Formula & System & Method & Remark & Result \\
\hline
CH$_3$N(CH$_3$)CHCHN(CH$_3$)CH$_3$ on Ni-terminated δ-Ni$_2$Si(100), axes b < a < c & - & RPBE//rev-vdW-DF2 & the same calculation in rev-vdW-DF2 missed its lab check & adsorption energy ΔE$_{ads}$ (exothermic negative) -0.69 eV; ΔE$_f$ (vs. CH$_4$(g), NH$_3$(g), H$_2$(g)) 7.35 eV \\
SiH$_2$Cl$_2$(ads) on NiSi(111) with Ni/Si termination & - & r2SCAN+rVV10//rev-vdW-DF2 & the same calculation in rev-vdW-DF2 missed its lab check & adsorption energy ΔE$_{ads}$ (exothermic negative) -0.42 eV; ΔE$_f$ (vs. HCl(g), SiH$_4$(g), H$_2$(g)) -2.08 eV \\
(2,4-dimethylpentadienyl)(ethylcyclopentadienyl)ruthenium adsorbed on bare θ-TaN(0001), ending in Ta & coverage 1.12 per nm², intact & rev-vdW-DF2 & the same calculation in r2SCAN+rVV10 missed its lab check; partly dissociated, with a bond stretched by over 18%; the surface is metastable, as it has a lower form; at best metastable, as a reacted form is lower in r2SCAN+rVV10 & adsorbate binding energy E$_b$ (more negative = stronger binding) -4.87 eV \\
PF$_3$ adsorbed on the (110) facet of Mo$_3$Si with Si as the terminating layer & - & r2SCAN+rVV10//rev-vdW-DF2 & the same calculation in rev-vdW-DF2 missed its lab check & adsorption energy ΔE$_{ads}$ (exothermic negative) -1.68 eV; ΔE$_f$ (vs. HF(g), PH$_3$(g), H$_2$(g)) -3.08 eV \\